| Formula | Space group | Case | Functional | Mean nearest-neighbour distance [Å] | Minimum first-shell coordination distance d<sub>min</sub> of Sb [Å] | Maximum distance from Sb to its first-shell neighbors [Å] |
|---|---|---|---|---|---|---|
| aluminium antimonide (AlSb) | Cmcm | +3% axial strain along [010] at fixed cross-section | PBEsol | 2.809 | 2.809 | 2.851 |